{"compound": "ScC", "space_group": "Pnma", "system": "dilute-limit Se incorporation", "method": "r2SCAN", "C-site substitutional solution enthalpy of Se [eV]": 0.16, "solution energy of Se on the C site at saturation [eV]": 3.61, "ΔV per Se-for-C substitution [Å3]": 13.4}
{"compound": "V12Al3C8", "space_group": "P63/mcm", "system": "dilute Se solute", "method": "PBEsol", "C-site substitutional solution enthalpy of Se [eV]": 2.65, "solution energy of Se on the C site at saturation [eV]": 4.00, "ΔV per Se-for-C substitution [Å3]": 13.8}
{"compound": "rock-salt TaC", "space_group": "Fm-3m", "system": "dilute Se solute", "method": "r2SCAN", "C-site substitutional solution enthalpy of Se [eV]": 3.27, "solution energy of Se on the C site at saturation [eV]": 4.33, "ΔV per Se-for-C substitution [Å3]": 14.2}
{"compound": "V5Ga2C3", "space_group": "R-3m", "system": "dilute Se solute", "method": "r2SCAN", "C-site substitutional solution enthalpy of Se [eV]": 3.29, "solution energy of Se on the C site at saturation [eV]": 4.51, "ΔV per Se-for-C substitution [Å3]": 14.5}
{"compound": "V4AlC3 MAX phase", "system": "dilute-limit Se incorporation", "method": "r2SCAN", "C-site substitutional solution enthalpy of Se [eV]": 3.26, "solution energy of Se on the C site at saturation [eV]": 4.90, "ΔV per Se-for-C substitution [Å3]": 14.5}
{"compound": "Ti5Si2C3 MAX phase", "system": "dilute-limit Se incorporation", "method": "r2SCAN", "C-site substitutional solution enthalpy of Se [eV]": 1.40, "solution energy of Se on the C site at saturation [eV]": 3.22, "ΔV per Se-for-C substitution [Å3]": 13.2}
{"compound": "Zr4AlC2", "space_group": "Cmcm", "system": "dilute-limit Se incorporation", "method": "r2SCAN", "C-site substitutional solution enthalpy of Se [eV]": -2.40, "solution energy of Se on the C site at saturation [eV]": 0.84, "ΔV per Se-for-C substitution [Å3]": 15.0}